Calculations on Ag₇CdCr₈Hf₈S₃₂ [Fmm2] with DFT-r2SCAN (remark: the magnetic order is undecided) yield a site magnetic moment (max.) of 2.85 μ_B, a volume magnetization μ0M of 0.25 T, an unsigned degree of spin polarisation at EF of 57 % and a min(E_non-FM) − EFM of 2 meV per magnetic atom. Calculations on FeNi₅Al₂ [Pbam] with DFT-r2SCAN yield a site magnetic moment (max.) of 2.91 μ_B, a volume magnetization μ0M of 0.53 T, an unsigned degree of spin polarisation at EF of 56 % and a min(E_non-FM) − EFM of 20 meV per magnetic atom. With r²SCAN+rVV10, we obtain for CoThCl [R-3m] a site magnetic moment (max.) of 0.44 μ_B, a volume magnetization μ0M of 0.00 T, an unsigned degree of spin polarisation at EF of 0.00 % and a min(E_non-FM) − EFM of -37 meV per magnetic atom. Calculations on Ba8LuCr7F40 [P1] with r²SCAN+U (remark: the magnetic order is undecided) yield a site magnetic moment (max.) of 2.39 μ_B, a volume magnetization μ0M of 0.13 T and a min(E_non-FM) − EFM of -1 meV per magnetic atom.